DFT results

Within r2SCAN meta-GGA, Nb3Hg (P4/nmm) is found to have a calculated band gap of 0.00 eV.
5H-barium iridium trioxide was studied in r2SCAN meta-GGA, where its elongation of the equilibrium shape equals 1.19, its flatness of the equilibrium shape equals 1.01, its share of the equilibrium shape on its main form of face equals 35 %, its mean surface energy of the equilibrium shape equals 0.92 J/m², its formation energy of a 5 nm particle equals -1.690 eV per atom and its sphericity of the equilibrium shape equals 0.93.
Within r2SCAN meta-GGA, SrPtSb (P-6m2) is found to have a bulk modulus of 68 GPa.
Within r2SCAN+rVV10, Ca9(HTe)(OH)17 (Cm, no. 8) is found to have a density of 2.43 g/cm³ and an energy above competing phases of 37 meV/atom.
Within r2SCAN meta-GGA, V3Ni9Cu2 (Cmmm, no. 65) is found to have a formation energy of -0.13 eV per atom.
Within HSE06 hybrid DFT, Cs6Cu12ScTi2Mo2ReTe8Se12S4 (C2, no. 5) is found to have a calculated least direct gap of 0.74 eV and a calculated band gap with spin-orbit coupling of 0.69 eV.
BaCdSi (P4/nmm) was studied in optB86b-vdW, where its magnetic moment equals 0.00 μB per atom.
BaSr2Be2O3TeSe (R3, no. 146) was studied in HSE06 hybrid DFT, where its calculated least direct gap equals 3.54 eV, its calculated band gap with spin-orbit coupling equals 2.95 eV and its energy above competing phases equals 22 meV/atom.
Ca3Lu3Ir3PtGe2Si4 (Cm, no. 8) was studied in r2SCAN meta-GGA, where its bulk modulus equals 103 GPa.
Within GGA-PBEsol, Li2Zr3N4 (P3m1, no. 156) is found to have a volume of 10.8 Å³ per atom.
Zr2MoSi4As2 (I4/mmm, no. 139) was studied in r2SCAN meta-GGA, where its shear modulus equals 91 GPa and its Young's modulus equals 222 GPa.
Within HSE06 hybrid DFT, K2GeSi10 (Ama2, no. 40) is found to have a calculated band gap of 0.06 eV.